compound & case & theory & remark & Ga 2p binding energy relative to the average for gallium in the defect-free film [eV] \\
\hline
low-density amorphous structure of InGaZnO₄ at 5.53 grams per cubic centimetre & Ga atom (neighbours O at 1.88, 1.90, 1.93 and 1.99 Å; H at 1.67 Å; nearest metal Zn at 2.93 Å; 1.67 Å from the defect) at interstitial H (charge -1; as H on metal; nearest metals Ga at 1.7 Å, Ga at 2.0 Å, Zn at 2.9 Å, Ga at 2.9 Å and Ga at 3.4 Å) & LAK ΔSCF on r2SCAN geometries & not checked against measurements; a learned potential made the glass; usually not the lowest form at this charge; includes a lasting rearrangement of the glass; without the cell's charged background, about 0.2 eV higher per unit of positive charge & -0.18 \\